Simulation summary

CoCuAl2 (space group Fm-3m), Zn substituting for Cu, 1 in 8; hybrid DFT (HSE06); density of states within about 0.4 eV of the Fermi energy: 0.378 states/eV per atom
Zr₃C₂Si (space group P6₃/mmc), neutral V_Si, cell size N_atoms = 36; hybrid DFT (HSE06); density of states within about 0.4 eV of the Fermi energy: 0.259 states/eV per atom